Computed values

monoclinic hafnium oxide, (H$_{i}$–H$_{i}$) defect complex, total magnetic moment 1 μB for q = -1 and 0 μB for q = -2, metastable configuration at q = -2 / r²SCAN (remark: one charge is never the lowest (negative U); the pair isn't bound at some charges; one vibration describes it poorly; the host also self-traps holes; such values missed their lab check) / emission bandwidth at 0 K for hole capture by a center of charge -2 0.44 eV